Calculated properties

When BaZnAgGe₂ (I4̄m2, tetragonal) is calculated with DFT-LDA (remark: doubtful: it includes the strain energy of another functional's geometry), the formation energy is -0.40 eV/atom.
When AgIrS₂ (R3̄m, rhombohedral) is calculated with RPA@r2SCAN, the formation energy is -0.28 eV/atom.
When Sn₂TiTe₆ (C2/m, monoclinic) is calculated with vdW-DF2, the formation energy is -0.24 eV/atom.
When WAgGa (P4/nmm, tetragonal) is calculated with DFT (PBEsol), the formation energy is 0.07 eV/atom.